First-principles data

PBE run on Ni₄In₇Sb (space group R3m), under biaxial strain of -1.2% in the (0001) plane finished: volume = 20.0 Å³/atom